First-principles data

ZrRh8 (I4/mmm) was studied in PET-OMat-S (machine-learned potential), where its elastic stiffness c44 equals 143.0 GPa, its Hill-averaged Poisson ratio equals 0.286, its longitudinal wave speed c_L in a polycrystal equals 5.674 km s⁻¹, its transverse elastic wave velocity in the polycrystal equals 3.104 km s⁻¹ and its θ_D^el equals 420.1 K.